Computed values

We ran r²SCAN on a Ga atom (with a share of the trapped electrons; neighbours O at 1.88, 1.90 and 1.92 Å; nearest metal Ga at 2.65 Å; 3.6 Å from the defect) at an O vacancy holding one H (charge -1; as H on metal; the missing O was bonded to 1 In and 2 Zn; nearest metals Zn at 1.9 Å, In at 2.2 Å, Zn at 2.4 Å, Ga at 3.0 Å and Zn at 3.5 Å) in amorphous InGaZnO4 (remark: such values missed their lab check; a learned potential made the glass; metals trap two of the electrons, and in HSE06 such forms are almost never as stable as charge +1; the sign means little, as η is near 1) and found that its C_Q(⁷¹Ga) is 19.5 MHz and its asymmetry parameter η of the electric field gradient tensor is 0.94.
When a Ga atom (bonded to 4 O and 1 H; to 5 O without the defect; 2.09 Å from the defect) at an O vacancy holding one H (charge +1; as H on metal; the missing O was bonded to 3 Ga; nearest metals Ga at 1.8 Å, Ga at 2.2 Å, Ga at 2.3 Å, Ga at 2.8 Å and Ga at 3.4 Å) in amorphous indium gallium oxide with an atomic In:Ga ratio of 1:5 is calculated with r²SCAN (remark: such values missed their lab check; a learned potential made the glass), the C_Q(⁷¹Ga) is -22.4 MHz and the asymmetry parameter η of the electric field gradient tensor is 0.73.
When a Ga atom (with a share of the trapped electrons; neighbours O at 1.85, 1.94 and 2.01 Å; nearest metal Ga at 2.64 Å; 1.59 Å from the defect) at an O vacancy (charge 0; the missing O was bonded to 1 In and 2 Ga; nearest metals Ga at 1.6 Å, Ga at 1.6 Å, In at 2.1 Å, Zn at 3.2 Å and In at 3.2 Å) in a-InGaZnO (In:Ga:Zn = 2:1:1) is calculated with r²SCAN (remark: such values missed their lab check; a learned potential made the glass), the C_Q(⁷¹Ga) is -19.7 MHz and the asymmetry parameter η of the electric field gradient tensor is 0.81.
We ran LAK on r2SCAN geometries on a Ga atom (bonded to 5 O; to 4 O without the defect; 3.70 Å from the defect) at an O vacancy (charge +2; the missing O was bonded to 1 In and 2 Ga; nearest metals Ga at 1.7 Å, Ga at 2.1 Å, In at 2.8 Å, Zn at 3.0 Å and Ga at 3.4 Å) in amorphous In-Ga-Zn oxide (In:Ga:Zn = 1:4:1) (remark: such values missed their lab check; a learned potential made the glass) and found that its C_Q(⁷¹Ga) is -9.0 MHz.
We ran LAK on r2SCAN geometries on a Ga atom (bonded to 4 O; 3.31 Å from the defect) at an O vacancy holding one H (charge +1; as H on metal; the missing O was bonded to 3 In and 1 Ga; nearest metals In at 2.2 Å, In at 2.3 Å, Zn at 2.8 Å, In at 2.8 Å and Ga at 3.3 Å) in a-InGaZnO (In:Ga:Zn = 4:1:1) (remark: such values missed their lab check; a learned potential made the glass; the sign means little, as η is near 1) and found that its C_Q(⁷¹Ga) is 18.0 MHz.
When a Ga atom (bonded to 4 O at 1.83 to 1.90 Å) in amorphous gallium zinc oxide with an atomic Ga:Zn ratio of 5:1 (defect-free quenched configuration #1) is calculated with HSE06 on r2SCAN geometries (remark: such values missed their lab check; a learned potential made the glass), the C_Q(⁷¹Ga) is 18.1 MHz.
When a Ga atom (bonded to 4 O at 1.77 to 1.89 Å) in a-InGaZnO (In:Ga:Zn = 1:3:2) (defect-free quenched configuration #5) is calculated with HSE06 on r2SCAN geometries (remark: such values missed their lab check; a learned potential made the glass), the C_Q(⁷¹Ga) is -21.1 MHz.
When a Ga atom (bonded to 4 O; 3.72 Å from the defect) at an O vacancy holding one H (charge +1; as H on metal; the missing O was bonded to 1 In, 1 Ga and 1 Zn; nearest metals Ga at 1.7 Å, Zn at 1.9 Å, In at 2.9 Å, Zn at 3.5 Å and Ga at 3.5 Å) in a-InGaZnO (In:Ga:Zn = 1:2:1) is calculated with r²SCAN (remark: such values missed their lab check; a learned potential made the glass; includes a lasting rearrangement of the glass), the C_Q(⁷¹Ga) is -13.8 MHz and the asymmetry parameter η of the electric field gradient tensor is 0.55.
We ran LAK on r2SCAN geometries on a Ga atom (bonded to 4 O; 3.74 Å from the defect) at an O vacancy (charge 0; the missing O was bonded to 2 Ga and 1 Zn; nearest metals Zn at 1.6 Å, Ga at 1.6 Å, Ga at 2.7 Å, Zn at 3.7 Å and Ga at 3.7 Å) in amorphous gallium zinc oxide with an atomic Ga:Zn ratio of 1:1 (remark: such values missed their lab check; a learned potential made the glass) and found that its C_Q(⁷¹Ga) is -15.7 MHz.
We ran r2SCAN with semicore states on a Ga atom (bonded to 5 O at 1.89 to 2.02 Å) in amorphous-phase Ga2O3 (defect-free quenched configuration #1) (remark: such values missed their lab check; a learned potential made the glass) and found that its C_Q(⁷¹Ga) is 19.8 MHz.
When a Ga atom (bonded to 5 O; 3.26 Å from the defect) at interstitial H (charge +1; as a hydroxyl; nearest metals In at 2.5 Å, In at 2.7 Å, Zn at 2.8 Å, In at 2.9 Å and In at 3.0 Å) in a-InGaZnO (In:Ga:Zn = 5:1:3) is calculated with LAK on r2SCAN geometries (remark: such values missed their lab check; a learned potential made the glass), the C_Q(⁷¹Ga) is -26.0 MHz.
We ran LAK on r2SCAN geometries on a Ga atom (bonded to 4 O; 3.87 Å from the defect) at an O vacancy holding one H (charge +1; as H on metal; the missing O was bonded to 1 In and 2 Zn; nearest metals Zn at 1.8 Å, In at 2.0 Å, Zn at 3.0 Å, Zn at 3.1 Å and Ga at 3.1 Å) in a-InGaZnO (In:Ga:Zn = 1:1:4) (remark: such values missed their lab check; a learned potential made the glass) and found that its C_Q(⁷¹Ga) is -14.2 MHz.
We ran LAK on r2SCAN geometries on a Ga atom (neighbours O at 1.91, 1.92, 2.11 and 2.17 Å; H at 1.54 Å; nearest metal Ga at 2.83 Å; 1.54 Å from the defect) at an O vacancy holding one H (charge -1; as H on metal; the missing O was bonded to 3 Ga; nearest metals Ga at 1.4 Å, Ga at 1.6 Å, Ga at 2.2 Å, Ga at 3.4 Å and Zn at 3.4 Å) in amorphous Ga-Zn oxide (Ga:Zn = 2:1) (remark: such values missed their lab check; a learned potential made the glass; metals trap two of the electrons, and in HSE06 such forms are almost never as stable as charge +1; the sign means little, as η is near 1) and found that its C_Q(⁷¹Ga) is 39.9 MHz and its asymmetry parameter η of the electric field gradient tensor is 0.98.
When a Ga atom (bonded to 4 O at 1.80 to 1.89 Å) (the lower in coupling of 2 such) in amorphous indium gallium oxide with an atomic In:Ga ratio of 1:1 (defect-free quenched configuration #4) is calculated with LAK on r2SCAN geometries (remark: such values missed their lab check; a learned potential made the glass), the C_Q(⁷¹Ga) is -16.0 MHz.